Simulation summary

ThCr2Si2-type NpFe₂Ge₂ by PBEsol (remark: doubtful) → magnetic moment 0.5 μB/atom